Simulation summary

Ra2BiTaO6 (R-3) by r2SCAN+SOC -> spin-orbit-induced spin splitting in the valence band 0.00 meV, valence-band linear Rashba/Dresselhaus spin-splitting coefficient 0.00 eV Å, conduction-band spin splitting 0.00 meV, conduction-band spin-splitting constant α 0.00 eV Å
ThV2Si2C (P4/mmm) by DFT (r2SCAN) -> unscreened Drude plasma frequency ħω_p 2.79 eV, unscreened plasma energy (minimum over polarisation directions) 1.97 eV, lowest plasmon frequency 16.92 eV, solar absorptance αs (opaque) 47 %, daylight transmittance of a 10 nm film 29 %, energy width ΔE of the hyperbolic window 0.00 eV
hcp Dy (P63/mmc) by DFT (r2SCAN) -> average interband dielectric loss factor ε″ over the 800–2500 nm band 25
La3Zn2Al3 (Cmcm) by DFT (r2SCAN) -> Drude plasma energy ħΩ_p 1.58 eV, RMS Fermi velocity 2.60 ×10⁵ m/s, ρ0 × λ 56.4 ×10⁻¹⁶ Ω m², min. plasma freq. 1.43 eV, largest intraband plasma frequency 1.81 eV, ρ × λ (best axis) 43.3 ×10⁻¹⁶ Ω m²
AlPd8V2 (C2/m) by DFT (r2SCAN) -> stiffness matrix element C11 273 GPa, stiffness matrix element C12 149 GPa, stiffness matrix element C13 109 GPa, stiffness matrix element C22 216 GPa, stiffness matrix element C23 154 GPa, stiffness matrix element C33 259 GPa
Ba2CuO6H6 (P21/c) by DFT (r2SCAN) -> splitting between the top valence band and the next same-spin band 0.52 eV
CuBi2Sr2O6 (Bi2201) (Cccm) by r2SCAN+U+rVV10 -> absolute local spin moment on Cu including SOC 0.51 μB
Zn2LaCa2Ge2 (R-3m) by r2SCAN+rVV10 -> absolute value of eQV_zz/h at the lanthanum nucleus 14.8 MHz, maximum lanthanum nuclear quadrupole resonance (NQR) frequency 3.18 MHz, zinc electric field gradient (Vzz) 4.94 ×10²¹ V/m², zinc electric field gradient (EFG) asymmetry parameter 0.00, absolute value of eQV_zz/h at the zinc nucleus 14.6 MHz, maximum zinc nuclear quadrupole resonance (NQR) frequency 4.37 MHz